| Crystal | Symmetry | experiment | Theory | Remark | Formation energy [eV/atom] |
|---|---|---|---|---|---|
| rock-salt tin carbide | - | - | r2SCAN meta-GGA | doubtful: it includes the strain energy of another functional's geometry | 1.2 |
| Cu3AsS3 | R3c, no. 161 | Cu3AsS3 (phase not stated): formation enthalpy = -163.9 kJ/mol (298 K, EMF) | vdW-DF-cx | - | -0.2 |
| VZrSi2 | Pmc2_1, no. 26 | - | DFT (PBE) | - | -0.6 |
| In6N5P | Cm, no. 8 | - | r2SCAN+D3(BJ) | doubtful: it includes the strain energy of another functional's geometry | -0.1 |
| CoSb2 (cobalt diantimonide) | Pa-3, no. 205 | CoSb2 (P21/c): formation enthalpy = -54 kJ/mol (298 K) | DFT (PBE) | doubtful: it includes the strain energy of another functional's geometry | 0.0 |
| Al3Ga4ScN8 | Pm, no. 6 | - | DFT-LDA | doubtful: it includes the strain energy of another functional's geometry | -1.5 |
| Hf2Li6O7 | C2/c, no. 15 | - | revPBE | doubtful: it includes the strain energy of another functional's geometry | -2.5 |
| PtHfS4 | P2/m, no. 10 | - | r2SCAN+D3(BJ) | - | -1.1 |
| PdPtCs4 | R-3m, no. 166 | - | DFT (PBE) | doubtful: it includes the strain energy of another functional's geometry | -0.1 |
| Hg3Pb3STe5 | Pmmm, no. 47 | - | SCAN | doubtful: it includes the strain energy of another functional's geometry | -0.1 |
| Ge3Si3N8 | C2 | - | PET-OMat-S (machine-learned potential) | - | -0.6 |
| WSnS3Se | Ima2, no. 46 | - | r2SCAN meta-GGA | - | -0.5 |